TASK gives orthorhombic RhLi3O4 (space group Cmmm, #65) (-1% isotropic strain within the (010) plane) a net magnetization of 0.0 μ_B/atom.
optB88-vdW predicts that Co4Ni3Pt3Cu2 (space group I4/mmm) has a net magnetization of 0.8 μ_B/atom.